- cristobalite-type BPO4 (I-4): PW91 electron band mass 0.58 m_e
- cubic BAs: DFT-LDA electron band mass 0.29 m_e
- 2H-SiGe: DFT (PBE) (remark: doubtful) electron band mass 0.28 m_e
- InNaO2 (R-3m), +0.5% [0001] uniaxial strain: DFT (PBEsol) electron band mass 0.27 m_e
- fluorite CaF2, under an applied pressure of 5 GPa: RPBE electron band mass 0.56 m_e
- GaBPSb (P3m1): AM05 electron band mass 0.38 m_e
- In2ScYN4 (P4mm): mBJ electron band mass 0.45 m_e
- matlockite-type BaFI (P4/nmm): DFT (PBEsol) electron band mass 0.47 m_e
- rock-salt CaTe (Fm-3m), under an applied pressure of 0.5 GPa: rev-vdW-DF2 electron band mass 0.35 m_e
- zinc-blende BeSe (F-43m): DFT (PBEsol) electron band mass 0.34 m_e
- cubic perovskite CsHgF3 (Pm-3m): revPBE electron band mass 0.32 m_e
- Ca4Se3O (Pm-3m): DFT (PBEsol) electron band mass 0.38 m_e
- BeTe (F-43m): DFT (PBE) electron band mass 0.35 m_e
- rutile-type SiO2, uniaxially strained by -3.6% along [110], zero transverse strain: DFT (PBEsol) electron band mass 0.46 m_e; vs observed: SiO2 (amorphous): electron mass 0.5 m_e (film, tunnelling effective mass, thermally grown thin oxide, Fowler-Nordheim tunnelling)
- AlB2N2P (I-4m2), -3.6% [100] uniaxial strain: r2SCAN meta-GGA electron band mass 0.34 m_e
- AlInN2 (R3m): revPBE+D3(BJ) electron band mass 0.15 m_e
- iron pyrite (FeS2): DFT (PBE) electron band mass 0.37 m_e
- zinc-blende GaP (F-43m): DFT (PBEsol) electron band mass 0.32 m_e; vs observed: electron mass 0.25 m_e (n-type, cyclotron mass, B along [100], pulsed-field cyclotron resonance)
- Sr3BaS4 (Pm-3m): DFT-LDA electron band mass 0.41 m_e
- GaBP2 (P3m1), +1.2% equibiaxial strain in (0001): DFT-LDA (remark: doubtful: the gap is so narrow that the bands may be inverted) electron band mass 0.33 m_e
- β-cristobalite-type GeO2 (I-42d): PBEsol+D3 electron band mass 0.56 m_e
- w-BN: DFT-LDA electron band mass 0.41 m_e
- K3Sb (P63/mmc): DFT (PBE) electron band mass 0.11 m_e
- Al3GaAs4 (I-42m): PBE+D3 (remark: doubtful) electron band mass 0.11 m_e